DFT results

| compound | symmetry | system | method | remark | result | experiment |
|---|---|---|---|---|---|---|
| SrGa2Si2 | P-3m1 | (11-20) surface, 6.3 Å film | DFT (LDA) | - | D(E) averaged from about 0.2 eV below to about 0.2 eV above EF 0.299 states/eV per atom | - |
| Rb2GeClBr3 | Immm | - | DFT-HSE06 | - | computed energy gap 1.82 eV | - |
| Hg3Zn2Te5 | C2 | (1 0 0) surface plane, 15.0 Å thick film | DFT-PBEsol | - | surface energy σ 0.46 J/m2 | - |
| Sc5Si2Sb | Fmmm | neutral silicon on the antimony site (Si_Sb), 32-site supercell | DFT (LDA) | - | D(E) averaged from about 0.4 eV below to about 0.4 eV above EF 1.220 states/eV per atom | - |
| L21 ScPd2Ga | - | lead dopant on a gallium site (Pb_Ga), 12.5% Pb-doped | OFR2 | - | D(E) averaged from about 0.4 eV below to about 0.4 eV above EF 0.490 states/eV per atom | - |
| Au2ZnGa2 | P-3m1 | (0001) surface plane, 5.3 Å thick film | PET-OMat-S (machine-learned potential) | - | surface energy σ 0.39 J/m2 | - |
| LiAuH2 | R-3m | (11-20) surface, 7.8 Å film | DFT-HSE06 | - | ionization potential (IP) 5.23 eV | - |
| chalcopyrite copper aluminum diselenide | - | ruthenium dopant on an aluminum site (Ru_Al), substituted fraction x = 1/10 | HSEsol | doubtful | computed largest spacing between adjacent energy levels near the Fermi level 0.793 eV; computed electronic gap between occupied and empty levels 0.793 eV | undoped CuAlSe2 (chalcopyrite, I-42d): band gap 2.67 eV (298 K) |